DFT results

r2SCAN run on LiAlF4 (C2/c) finished: energy separation between the two highest valence bands = 0.17 eV
r²SCAN+rVV10 run on BeK2Se4Si (Fddd, no. 70) finished: energy separation between the two highest valence bands = 0.00 eV
r2SCAN run on BaCu2GeS4 (P3121, no. 152) finished: energy separation between the two highest valence bands = 0.00 eV
r²SCAN+rVV10 run on BrNPa (R-3m, no. 166) finished: energy separation between the two highest valence bands = 2.76 eV
r2SCAN run on AuRhS2 (P2/c, no. 13) finished: energy separation between the two highest valence bands = 0.79 eV
r2SCAN run on BiNa5O14P4 (P-1, no. 2) finished: energy separation between the two highest valence bands = 0.00 eV
r2SCAN run on Rb3BeF5 (I4/mcm) finished: energy separation between the two highest valence bands = 0.00 eV
r²SCAN+rVV10 run on MoTe2 (P63mc, no. 186) finished: energy separation between the two highest valence bands = 0.00 eV